DFT results

[PBEsol] FeCoPt5 (R3m), +1.5% uniaxial strain along [0001]: a = 2.704 Å, c-axis lattice parameter = 47.05 Å, mass density = 18.23 g/cm³, nearest-neighbor distance averaged over all atoms = 2.626 Å, shortest bond length from Co to its first coordination sphere = 2.591 Å, maximum first-shell bond length around cobalt = 2.704 Å